LAK on r2SCAN geometries run on melt-quenched amorphous InGaZnO4 (quench rate 270 K/ps), In atom (neighbours O at 2.05, 2.08, 2.10 and 2.24 Å; nearest metal Ga at 2.94 Å; 2.4 Å from the defect) at an O vacancy (charge +1; the missing O was bonded to 2 In and 1 Ga; nearest metals In at 1.1 Å, In at 2.4 Å, Ga at 2.9 Å, Ga at 3.3 Å and Zn at 3.7 Å) (remark: not checked against measurements; a learned potential made the glass; the structure isn't a minimum in HSE06; the isotropic part lacks core polarization; this form is never the stable one in HSE06) finished: isotropic ¹¹⁵In hyperfine coupling = 1071 MHz, principal ¹¹⁵In hyperfine value (smallest in size) = 1014 MHz, principal ¹¹⁵In hyperfine value (middle in size) = 1016 MHz, principal ¹¹⁵In hyperfine value (largest in size) = 1183 MHz